Computed values

Formula, Symmetry, Case, Method, "Computed direct gap E_g,dir [eV]"
Sc2CF2, "P-3m1, No. 164", "2D slab, 2 monolayers", HSE12s, 2.434
CdZn3Se2Te2, "R3m, No. 160", "(11-20) surface plane, 8.4 Å slab", HSE06, 2.478